{"formula": "orthorhombic NbO6TeTl", "sg": "Ima2", "xc": "r²SCAN", "distance to the next valence band [eV]": 0.00}
{"formula": "Ba3Y2UO9", "sg": "P-3m1", "xc": "r²SCAN", "distance to the next valence band [eV]": 0.02}